r2SCAN meta-GGA run on IrCoGe2 in P4/mmm, (110) surface, 8.2 Å film finished: density of states within about 0.2 eV of the Fermi level = 0.398 states/eV per atom, spin polarisation near the Fermi level = -12.40 %, largest spin moment on one atom = 1.228 μB